1. PtCdAg2 (space group P4mm): MS0 formation energy per atom -0.07 eV/atom
2. Ga1 La3 Mg2 (space group Cmmm, #65): optB88-vdW D(E) averaged from about 0.2 eV below to about 0.2 eV above E_F 1.034 states/eV per atom